DFT results

Calculations on the reaction Hf-N + HCl → Hf-Cl + H-N of one molecule with one Hf-N bond in amorphous Hf2Si2O5N2 (at one 2.17 Å bond picked as typical, with the attacked Hf bonded to 3 N and 5 O, and the leaving N to 1 Si and 3 Hf at angles of 90°, 109° and 125° to the bond, in the product) with r2SCAN+rVV10 (remark: a learned potential made the glass; other bonds change too; the molecule falls apart with no barrier; the attacked bond doesn't fully break) yield a leaving-group distance d(Hf–N_lg) at the attacked Hf of 2.50 Å, an internuclear distance r between the attacked hafnium and the chlorine of the attacking molecule of 2.70 Å, a distance d(Cl–H) between the molecule's Cl and the H being transferred of 1.78 Å and a distance between the leaving-group nitrogen and the transferring hydrogen of 1.04 Å.